DFT results

transition-state theory on PBEsol run on single Cu adatom on Co_1ML/Cu(100) (pseudomorphic) (remark: not checked against measurements; the added element's arrangement is assumed) finished: rate constant k_hop(25 °C) per path, easiest direction = 190 s⁻¹, rate constant k_hop(100 °C) per path, easiest direction = 22000 s⁻¹, rate constant k_hop(250 °C) per path, easiest direction = 4.9e+06 s⁻¹, rate constant k_hop(400 °C) per path, easiest direction = 9.8e+07 s⁻¹
rev-vdW-DF2 run on reaction Mo(Cp)* + O* → Mo* + cyclo[CH(O)CHCHCHCH]* on Mo(110) (remark: this method missed its lab check; the saddle has no imaginary mode on a rigid slab; the saddle is only one stage's, and another may be higher; a lower path, on which other bonds change too, may exist; the barrier may be far too high, as the path may not begin at the reactant's lowest pose; DFT didn't follow the whole path) finished: activation energy relative to the separately adsorbed reactants = 2.26 eV
DFT-r2SCAN run on Si(111), with one H on each top Si atom, then modified (added HF: 1.7 per nm²), recoil ejection of SiHF2 from the surface, kick along the outward normal to the group SiHF2 as a whole, which has 1 Si-Si bond to the surface and whose Si lies 0.65 Å below the highest atom, 1.15 nm² cell at 0 K (remark: this method missed its lab check on differences between elements' cohesive energies) finished: ΔE for removal of neutral SiHF2 to infinity (all atoms frozen) = 2.98 eV
HSE06 ΔSCF on r2SCAN geometries run on amorphous multicomponent oxide with In, Ga and Zn cations in a mole ratio of 3:2:1, Ga atom (neighbours O at 1.85, 1.87, 1.89 and 1.90 Å; nearest metal In at 3.01 Å), quenched sample no. 2, free of defects (remark: not checked against measurements; a learned potential made the glass) finished: ΔEB(Ga 2p) with respect to the pristine-film Ga average = 0.78 eV
DD-PBE0 on HSE06 geometries run on zinc-blende SiC, chlorine at the carbon position, 3C polytype, charge +2, spin 1/2, about Td symmetry, nucleus: Si with 3 C at 1.82 Å and 1 Cl at 2.31 Å, with the most spin, mean of 4 alike (remark: the cell is far too small for this state; the isotropic part lacks core polarization) finished: ²⁹Si isotropic hyperfine coupling constant = -12.9 MHz, anisotropic ²⁹Si hyperfine constant b (A∥ = a + 2b) = -6.92 MHz
TASK run on Al substituting for Ga, with F added, near the a-Al2O3/a-InGaZnO4 interface, 6.3 angstroms inside the InGaZnO4 (amorphous) from interface 1 (remark: one site in one model; shallow levels aren't counted) finished: equilibrium charge state for EF = E_VBM of a-InGaZnO4 = 0.00 e, stable charge state with the Fermi level at the conduction band minimum of a-InGaZnO4 = -1 e
rev-vdW-DF2 run on α-cristobalite SiO2(101) with 4.9 single silanols per nm², band of the Hf-O stretch of OH bonded to Hf (mixed with the motion of the slab's own bonds; the highest in wavenumber of 3 such; one mode per cell) at the reacting site before the step Hf-O-H* + ZrCl4 → Hf-O-ZrCl3* + HCl (earlier: HfCl4 binds at O-H and loses Cl as HCl, then H2O replaces the grafted group's Cl with OH, releasing HCl (three times)), 1.6 nm² cell finished: mean bond distance of the stretching bonds = 1.925 Å
LAK on r2SCAN geometries run on amorphous InGaZnO4 (cooled at 3 K/ps), O atom (bonded to 1 In, 1 Ga and 2 Zn; 3.43 Å from the defect) at interstitial H (charge -1; as a hydroxyl; nearest metals Ga at 2.5 Å, Zn at 2.5 Å, In at 2.6 Å, In at 2.6 Å and Zn at 3.3 Å) (remark: such values missed their lab check; a learned potential made the glass; it may ionize in a larger cell; metals trap two of the electrons, and in HSE06 such forms are almost never as stable as charge +1) finished: ¹⁷O NMR quadrupolar coupling parameter C_Q = -2.99 MHz
DFT-r2SCAN run on Hf0.5Zr0.5O2:(Lu,Ta) in the polar Pca2₁ phase, on 3.12% and 3.12% of cation sites respectively, fully relaxed (zero stress), one Hf15Zr15LuTaO64 SQS realization, single ferroelectric domain, Voigt axes 1 ∥ long lattice vector and 3 ∥ P counted from fluorite (remark: not checked against measurements) finished: elastic modulus C44 = 91 GPa, elastic modulus C55 = 87 GPa, elastic modulus C66 = 128 GPa
DFT-r2SCAN run on amorphous multicomponent oxide with In, Ga and Zn cations in a mole ratio of 10:1:1, In atom (bonded to 6 O at 2.10 to 2.28 Å), quenched sample no. 2, free of defects (remark: such values missed their lab check, which had only other elements; a learned potential made the glass) finished: ¹¹⁵In NQCC (C_Q) = 79 MHz, quadrupolar asymmetry = 0.60
ωB97M-V//ωB97X-D3(BJ) run on gas-phase ion-pair formation e⁻ + ZrCl3(NEt2) → ZrCl2(NEt2)⁺ (rearranged) + Cl⁻ + e⁻ (remark: not checked against measurements) finished: Eth (thermochemical, 0 K) = 7.93 eV
RPBE//r2SCAN+rVV10 run on initially bare GaN(10-10) with 2.0 N per nm² removed and 3 Cl put in place of each, surface area of 0.99 nm² per cell finished: change in the vacuum level from the unmodified surface, with potentials aligned deep in the slab = 1.97 eV
r2SCAN-D4//ωB97X-D3(BJ) run on gas-phase dissociative electron attachment e⁻ + InCl2(NEtMe) → InCl(NEtMe)⁻ + Cl (remark: not checked against measurements) finished: Eth (thermochemical, 0 K) = 1.21 eV
r2SCAN-D4//ωB97X-D3(BJ) run on reaction MoF5(SH)(g) + e⁻ → MoF5(g) + SH⁺(g) + 2e⁻ (remark: not checked against measurements) finished: Eth (thermochemical, 0 K) = 12.04 eV
r2SCAN on r2SCAN+rVV10 geometries run on (0001) surface of β-Si3N4 with NH2 and NH coverages of 6.0 and 6.0 nm⁻², adsorbed product of the step N-H* + RuCp2 → N-Ru(C5H5)* + CpH, adsorbed at a surface density of 0.67 × 10¹⁴ per cm² (remark: the product may have lower forms) finished: vacuum-level shift upon adsorption (vs. the adsorbate-free surface) = 0.31 eV
LC-ωPBE-D3(BJ)/SMD//B3LYP-D4 with no outer waters run on equilibrium in water between reactants [VOF(OH)(H2O)3]⁺ + HF and products [VOF2(H2O)3]⁺ + H2O (remark: not checked against measurements, and ωB97M-V/SMD's mean absolute error on binding constants is 8.1 log units) finished: log10(Keq) at T = 25 °C = 1.5
r2SCAN+rVV10 run on bare (110) face of tungsten, reaction [C5H14NSi]* + AlEt3 → Et* + [C5H14NSi]AlEt2* (AlEt3 = triethylaluminium) at a full inhibitor layer of (dimethylamino)trimethylsilane (bound by SiMe3(NMe2) → SiC5H14N* + ½ H2; 2.0 per nm²), A = 1.48 nm² per cell finished: partial charge of the reacting W atom at the transition state from Bader analysis = -0.06 e, partial charge of the reacting N atom at the transition state from Bader analysis = -1.57 e, partial charge of the reacting Al atom at the transition state from Bader analysis = 2.36 e, partial charge of the reacting C atom at the transition state from Bader analysis = -0.45 e
r2SCAN + Boltzmann transport run on face-centered cubic Al(100) with one adsorbed F atom in each surface cell, periodic surface cell of 128 Å² (remark: this method missed its lab check) finished: diffuse scattering fraction 1 - p (0 for specular scattering) = 0.166, Δρ·d per surface, thick-film limit = 1.88 μΩ cm nm, diffuse-scattering cross-section of a single defect = 11.7 Å², defect contribution to resistivity times film thickness, relative to the clean surface and normalized to 1 defect/nm² = 1.33 μΩ cm nm
HSE06 ΔSCF run on crystalline Si(001) with a nitrided SiO2 overlayer, Si atom (bonded to 3 Si at 2.30 to 2.41 Å; 0.0 Å from the defect's centre; 1.0 Å into the Si from the interface) at a Si dangling bond (backed by three Si, a centre of the Pb family) (charge -1; 1.0 Å into the Si from the interface) in a stack (remark: atoms' shifts narrowly missed their lab check; one small model of the interface; the frozen core made Si's shifts 12% too large in test molecules) finished: ΔBE(Si 2p) vs. the interior mean of defect-free Si = -1.31 eV
ωB97M-V/C-PCM//B3LYP-D4 run on rupture of the Si–N linkage upon H2F3⁻ attack on Si(NH2)2(OH)–NHSiH3 (a molecular model of silicon nitride) in aqueous media, microsolvated by 3 extra waters, 1 mol/L etchant, associative route (remark: this method missed its lab check; probably overstates the barrier, as another protonated group would leave first; ωB97M-V's Si-N barriers are far below those from measured etch rates) finished: ΔG‡ at 25 °C (maximum rise in G from the reactants or any prior minimum) = 52.8 kJ/mol, lg(k/s⁻¹) per bond from Eyring theory at 25 °C and c(etchant) = 1 mol/L = 3.5
DFT-HSE06 run on monoclinic ZrO2 (P21/c), interstitial O next to interstitial O, charge +1, spin 1/2, about C1 symmetry, nucleus: O with 3 Zr at 2.07 to 2.15 Å and 1 O at 2.24 Å, 2.24 Å from the atom with the most spin finished: Np↑ − Np↓ in the atom's PAW sphere = 0.135 electrons
DFT-HSE06 run on H interstitial within a freestanding 2H-WS2 monolayer (remark: the same atoms are lower as another defect; not checked against measurements) finished: uncharged-defect formation energy (μ from H2 gas) = 2.06 eV
rev-vdW-DF2//r2SCAN+rVV10 run on initially bare CoSi2(111), ending in a Si-Co-Si trilayer, after adsorbing 0.9 F per nm², reaction 1/2 F2(g) → F(surface), surface area of 1.10 nm² per cell (remark: not checked against measurements) finished: mean reaction energy between zero coverage and this coverage = -3.76 eV
DFT-r2SCAN run on amorphous In-Ga oxide (In:Ga = 3:1), O atom (bonded to 3 In and 1 Ga; 3.72 Å from the defect) at interstitial H (charge -1; as a hydroxyl; nearest metals In at 2.5 Å, In at 2.7 Å, In at 2.7 Å, In at 2.7 Å and In at 2.8 Å) (remark: such values missed their lab check; a learned potential made the glass; it may ionize in a larger cell; metals trap two of the electrons, and in HSE06 such forms are almost never as stable as charge +1) finished: ¹⁷O NMR quadrupolar coupling parameter C_Q = 2.47 MHz, quadrupolar asymmetry = 0.36
r2SCAN ΔSCF on r2SCAN+rVV10 geometries run on bare TaC(100) (remark: its lab check passed, but had no case like this; its calibration, in a metal, may not carry over) finished: bulk Ta 4f7/2 binding energy (interior line, referenced to the Fermi level, calibrated to one measured line) = 23.63 eV
RPBE ΔSCF on r2SCAN+rVV10 geometries run on Ru(0001)-p(2×2)-O (θ = 1/4, hcp sites), C atom (in C5H5Ru; bonded to H, 2 C and Ru; one of 5 alike) of the adsorbed product of the step RuCp2 → Ru(C5H5)* + C5H5*, adsorbed at a surface density of 0.99 × 10¹⁴ per cm² (remark: its lab check passed, but had no case like this; the product may have lower forms) finished: binding energy of the C 1s photoemission line (zero at the Fermi level, calibrated using one measured line) = 284.53 eV
BEEF-vdW on rescaled rev-vdW-DF2 geometries run on Al in place of one Si atom 0.6 Å below the Ni-terminated δ-Ni2Si(100) surface, axes b < a < c (remark: the same calculation in rev-vdW-DF2 missed its lab check on pure metals; the clean slab may be magnetic) finished: Al-for-Si substitution energy vs. solid aluminum and silicon = 0.29 eV
LAK on r2SCAN geometries run on amorphous In-Ga oxide (In:Ga = 2:1), In atom (bonded to 6 O at 2.10 to 2.43 Å) (the higher in coupling of 2 such), defect-free, quenched sample 1 (remark: such values missed their lab check, which had only other elements; a learned potential made the glass) finished: ¹¹⁵In NQCC (C_Q) = -168 MHz
ωB97M-V//ωB97X-D3(BJ) run on gas-phase ion-pair formation e⁻ + RuCp(CO) → RuCp⁻ + CO⁺ + e⁻ (remark: not checked against measurements; a ground state's spin is unsure) finished: Eth (thermochemical, 0 K) = 15.88 eV
PBEsol (partly with r2SCAN force constants) + T-matrix and Boltzmann transport run on bixbyite In2O3 (Ia-3), Sn on In's site, S6-symmetric In site, charge +1, no free-carrier scattering, 1e20 defects/cm³, 300 K, relaxation-time approximation (remark: the same calculation in r2SCAN missed its lab check on dopants that give free carriers; the defect's scattering is probably a little low) finished: phonon frequency at 50% thermal conductivity accumulation = 1.5 THz, phonon mean-free-path threshold below which 50% of heat conduction occurs = 120 nm
r2SCAN-D4/SMD//B3LYP-D4 run on aqueous reaction Hf(OH)3-OSi(OH)3 + HCl (Hf–O cleavage, Hf silicate cluster model), pathway with the new ligand coordinating to the metal first, 3 additional explicit waters, preformed etchant complex at 1 mol/L (remark: this method missed its lab check; the change with temperature is unreliable; rough, as its top isn't a saddle; the metal has fewer neighbors than in many solids, so may react far more easily than its film; the metal may hold too few waters; ωB97M-V's barriers on metals are below measured ones; forms with a further bridge, which can be much lower, were left out) finished: lg(k/s⁻¹) per bond from Eyring theory at 80 °C and c(preassociated etchant) = 1 mol/L = 2.7
LAK run on HfTe3 (P21/m), r2SCAN structure, axes b < a < c (remark: without dispersion, so weakly bound layers or chains may lie too far apart) finished: resistivity times electron mean free path (same λ for all states, from the directional mean of the conductivity) = 33.5 ×10⁻¹⁶ Ω m²